1. MgAcReO6 (P312), neutral Re interstitial, 27-atom cell: PBEsol calculated largest gap near EF 0.719 eV, calculated E_gap (HOMO-LUMO) 0.000 eV
2. Ta5WMo6 (Immm), (001) surface, 20.3 Å film: PBEsol E_vac − EF 4.65 eV
3. ScZn₂Ga (P4/mmm, tetragonal): LDA (remark: doubtful: it includes the strain energy of another functional's geometry) heat of formation -0.41 eV per atom
4. InAl₂Ga₂Sb₅ (Imm2, orthorhombic): r2SCAN lowest photon energy hν with α ≥ 10 μm⁻¹ 1.813 eV, R at 589 nm 43.10 %, real refractive index (589 nm) 4.413, real refractive index (193 nm) 0.806, imaginary part of the refractive index at 193 nm 2.269
5. Mo₂IrNiGe₂ (001) surface (P4̄m2, tetragonal), slab thickness = 12.6 Å: HSE06 D(E) averaged from about 0.2 eV below to about 0.2 eV above EF 0.357 states/eV per atom, spin polarization near the Fermi level 1.56 %, max. atomic spin moment ms 1.200 Bohr magnetons
6. CsRbTlBi, slab model of the (010) surface, thickness t ≈ 9 Å (ordered-cell indices), Na substitution at the outermost Rb sites: PBEsol electron affinity 2.05 eV
7. ZrTe3 (P21/m), Ti substituting for Zr, 1 in 8: vdW-DF2 D(E) averaged from about 0.4 eV below to about 0.4 eV above EF 0.314 states/eV per atom
8. Ta3MoN4 (P2/m), (110) surface, 10.0 Å film: HISS (remark: doubtful: it includes the strain energy of another functional's geometry) surface energy per unit area 2.53 J/m2
9. BaBi3 (Pm-3m), (111) surface, 11.7 Å film: HSE06 calculated bandgap energy 0.00 eV
10. Pd₁₃Ag₃ (Amm2, orthorhombic), neutral Pd vacancy defect (site 4 of 7), palladium-rich, 32 atoms/cell: TM (remark: doubtful: it includes the strain energy of another functional's geometry) E_form 1.69 eV
11. In₃Ga₅Se₄S₄ (Pm, monoclinic), free-standing 2D crystal, 2 layers thick: r2SCAN+D3(BJ) energy of cleavage 0.26 J/m2
12. Cs₂InCrI₆ (110) surface (Fm3̄m, cubic), slab thickness = 8.3 Å: HSE06 (remark: not the ground state) electron affinity 4.41 eV